DFT results

DFT-r2SCAN predicts that the (10-10) facet of Co5Ni intermetallic in P-62m (11.1 Å film) has a mean density of states in a window of roughly ±0.2 eV centred on E_F of 0.789 states/eV per atom, a degree of spin polarisation around E_F of -62.92 % and a max. atomic spin moment m_s of 2.120 Bohr magnetons. DFT-r2SCAN gives MgRuRhSi (magnesium ruthenium rhodium silicide) in F-43m a mean density of states in a window of roughly ±0.2 eV centred on E_F of 0.270 states/eV per atom and an average Fermi velocity of 8.395 10⁵ m/s. BEEF-vdW predicts that the (1 0 1) facet of Mg4SnSb (magnesium tin antimonide) in P4/mmm (11.8 Å film) (remark: doubtful) has a mean density of states in a window of roughly ±0.2 eV centred on E_F of 0.514 states/eV per atom. DFT-HSE06 gives the (10-10) facet of BaNi2Si (barium nickel silicide) in P63/mmc (13.9 Å film) a mean density of states in a window of roughly ±0.2 eV centred on E_F of 0.575 states/eV per atom.